Calculations on a phosphorus-for-silicon substitution complexed with an oxygen-for-nitrogen substitution in β-Si₃N₄ (space group P6₃/m) (charge -2, on the N site with 3 Si at 1.73 Å, atom: P with 2 N at 1.79 to 1.80 Å and 1 Si at 2.22 Å, part of the defect) with r²SCAN ΔSCF (remark: such values missed their lab check, which had only other elements) yield a core-level P 2p binding-energy shift (relative to P on Si's site at charge +1) of -6.56 eV, an initial-state part of the P 2p shift (relative to P on Si's site at charge +1) of -6.27 eV and a final-state (screening) part of the P 2p shift (relative to P on Si's site at charge +1) of -0.29 eV.

Calculations on a phosphorus-for-silicon substitution complexed with a carbon antisite on the silicon site in 4H-SiC (4H polytype, charge +1, on the Si site with 4 C at 1.88 to 1.89 Å, atom: P with 4 C at 1.81 to 1.87 Å, part of the defect) with HSE06 ΔSCF on r²SCAN geometries (remark: such values missed their lab check, which had only other elements) yield a core-level P 2p binding-energy shift (relative to P on Si's site at charge +1) of -0.03 eV.

With HSE06 ΔSCF on r²SCAN geometries, we obtain for a silicon-for-phosphorus substitution in InP (charge -1, atom: P with 4 In at 2.54 to 2.58 Å, 4.2 Å from the defect) (remark: such values missed their lab check, which had only other elements; one k-point can split like atoms by about 0.3 eV) a core-level P 2p binding-energy shift (relative to the perfect crystal) of -0.30 eV.

With HSE06 ΔSCF on r²SCAN geometries, we obtain for a phosphorus-for-nitrogen substitution in GaN (charge 0, atom: P with 4 Ga at 2.20 to 2.21 Å, part of the defect) (remark: such values missed their lab check, which had only other elements) a core-level P 2p binding-energy shift (relative to P on Ga's site at charge +2) of -6.30 eV.

Calculations on an oxygen self-interstitial complexed with a phosphorus-for-silicon substitution in low quartz (SiO₂) (charge -1, atom: P with 5 O at 1.58 to 1.69 Å and 1 Si at 2.61 Å, part of the defect) with PBEsol ΔSCF on r²SCAN geometries (remark: such values missed their lab check, which had only other elements) yield a core-level P 2p binding-energy shift (relative to P on Si's site at charge +1) of -3.30 eV.

Calculations on an oxygen-for-phosphorus substitution in GaP (charge +1, atom: P with 4 Ga at 2.30 to 2.39 Å, 4.2 Å from the defect) with HSE06 ΔSCF on r²SCAN geometries (remark: such values missed their lab check, which had only other elements) yield a core-level P 2p binding-energy shift (relative to the perfect crystal) of 0.46 eV.

With HSE06 ΔSCF on r²SCAN geometries, we obtain for a phosphorus substitutional complexed with a phosphorus substitutional in Ge (at the measured lattice, charge 0, atom: P with 3 Ge at 2.33 to 2.35 Å and 1 P at 2.91 Å, part of the defect) (remark: such values missed their lab check, which had only other elements; one k-point can split like atoms by about 0.3 eV) a core-level P 2p binding-energy shift (relative to P on Ge's site at charge +1) of -1.41 eV.

With HSE06 ΔSCF on r²SCAN geometries, we obtain for a phosphorus-for-silicon substitution complexed with a fluorine-for-oxygen substitution in sinoite (Si₂N₂O) (charge 0, atom: P with 3 N at 1.73 to 1.76 Å, part of the defect) (remark: such values missed their lab check, which had only other elements) a core-level P 2p binding-energy shift (relative to P on Si's site at charge +1) of -3.60 eV.

With r²SCAN ΔSCF, we obtain for P on O's site in alpha-Al2O3 (space group R-3c) (charge -1, atom: P with 4 Al at 2.09 to 2.16 Å, part of the defect) (remark: such values missed their lab check, which had only other elements) a core-level P 2p binding-energy shift (relative to P on Al's site at charge +2) of -11.24 eV, an initial-state part of the P 2p shift (relative to P on Al's site at charge +2) of -11.11 eV and a final-state (screening) part of the P 2p shift (relative to P on Al's site at charge +2) of -0.13 eV.